DFT results

| Crystal | Case | Method | Remark | Average magnitude of the ⁶⁷Zn quadrupole coupling constant C_Q over all Zn atoms [MHz] | Mean absolute ⁶⁷Zn C_Q of the 36 ZnO4 sites [MHz] | Mean absolute ⁶⁷Zn C_Q of the 10 ZnO5 sites [MHz] |
|---|---|---|---|---|---|---|
| amorphous ternary oxide containing indium and zinc in a mole ratio of 1 to 2 | 48 Zn atoms, quenched, defect-free, sample ID 7 | r2SCAN with semicore states | such values missed their lab check; a learned potential made the glass | 21.9 | 21.2 | 18.0 |